First-principles data

Calculations on orthorhombic LaLuCu2O6 [Pmn21] with r2SCAN+U yield a density ρ of 7.46 g cm⁻³. Calculations on hexagonal Ba3MgTe4 [P63/mmc] with r2SCAN yield a density ρ of 5.06 g cm⁻³, a formation energy ΔE_cp relative to the most competing phases of 123 meV/atom and an atomisation energy per atom of 3.85 eV atom⁻¹. Calculations on zincblende BP [F-43m] with r2SCAN yield a density ρ of 2.97 g cm⁻³ and an atomisation energy per atom of 5.27 eV atom⁻¹. As measured, it has a density of 2.97 g/cm³ (cubic) and a cohesive energy of 984 kJ/mol (heats of formation). With r2SCAN, we obtain for orthorhombic Ag3VO4 [Pnma] (ISPIN = 1) a density ρ of 6.03 g cm⁻³. With r2SCAN+rVV10, we obtain for trigonal Bi2Se5 [P-3] a density ρ of 6.38 g cm⁻³, a formation energy ΔE_cp relative to the most competing phases of 33 meV/atom and an atomisation energy per atom of 2.94 eV atom⁻¹. With r2SCAN+U, we obtain for CsFeO2 [Pnma] a density ρ of 4.86 g cm⁻³ and a formation energy ΔE_cp relative to the most competing phases of -108 meV/atom. Calculations on orthorhombic Sr2Mg3S5 [Pmn21] with r2SCAN yield a density ρ of 2.75 g cm⁻³, a formation energy ΔE_cp relative to the most competing phases of 34 meV/atom and an atomisation energy per atom of 4.31 eV atom⁻¹. Calculations on orthorhombic Sr2LaCoO5 [Ccce] with r2SCAN+U yield a density ρ of 5.59 g cm⁻³ and a formation energy ΔE_cp relative to the most competing phases of 35 meV/atom. With r2SCAN, we obtain for monoclinic CaRuInGe2 [C2/m] a density ρ of 6.37 g cm⁻³, a formation energy ΔE_cp relative to the most competing phases of 93 meV/atom, an atomisation energy per atom of 4.11 eV atom⁻¹ and a density of states at the Fermi energy of 0.35 per eV per atom. With r2SCAN+rVV10, we obtain for hexagonal Mg3SiPN5 [P63mc] a density ρ of 2.55 g cm⁻³, a formation energy ΔE_cp relative to the most competing phases of 278 meV/atom and an atomisation energy per atom of 4.78 eV atom⁻¹. Calculations on monoclinic CuCd4O5 [C2/m] with r2SCAN+U yield a density ρ of 6.86 g cm⁻³. With r2SCAN+rVV10, we obtain for hexagonal Ag5Sb [P-62c] (ISPIN = 1) a density ρ of 9.98 g cm⁻³, an atomisation energy per atom of 3.05 eV atom⁻¹ and a density of states at the Fermi energy of 0.34 per eV per atom. Calculations on tetragonal ScMn4C3 [P4/mmm] with r2SCAN yield a density ρ of 6.05 g cm⁻³, a formation energy ΔE_cp relative to the most competing phases of 252 meV/atom, an atomisation energy per atom of 4.96 eV atom⁻¹ and a density of states at the Fermi energy of 0.39 per eV per atom. Calculations on HfNi3 [Pm-3m] with r2SCAN yield a density ρ of 11.67 g cm⁻³, a formation energy ΔE_cp relative to the most competing phases of 34 meV/atom, an atomisation energy per atom of 5.55 eV atom⁻¹ and a density of states at the Fermi energy of 0.15 per eV per atom. Calculations on tetragonal Ta2Se [P4/nmm] (ISPIN = 1) with r2SCAN+rVV10 yield a density ρ of 12.94 g cm⁻³, an atomisation energy per atom of 7.00 eV atom⁻¹ and a density of states at the Fermi energy of 0.621 per eV per atom. With r2SCAN, we obtain for Ti2Mn3CoGa2 [Pn-3m] a density ρ of 7.02 g cm⁻³, a formation energy ΔE_cp relative to the most competing phases of 68 meV/atom, an atomisation energy per atom of 3.98 eV atom⁻¹ and a density of states at the Fermi energy of 0.55 per eV per atom.